First-principles data

Ba8In8O19 (Cm), missing O atom (VO), 4b site (0.22, 0.11, 0.26) by r²SCAN with HSE06 band edges (remark: further charges may be stable; Its formation energy is below zero at every Fermi level, so either the crystal takes up this defect in bulk, or a competing phase that would limit it isn't listed) -> E(2+/+) - E_VBM 0.30 eV, E_CBM - E(2+/+) 2.21 eV, E(+/0) - E_VBM 0.91 eV, E_CBM - E(+/0) 1.60 eV, E(0/2-) - E_VBM 2.31 eV, E_CBM - E(0/2-) 0.20 eV
BaNiPdO4(110) surface (Imma), half a plane of Ba termination above 2 O, from the bulk band edges by r²SCAN+U -> conduction band minimum below the vacuum level 2.49 eV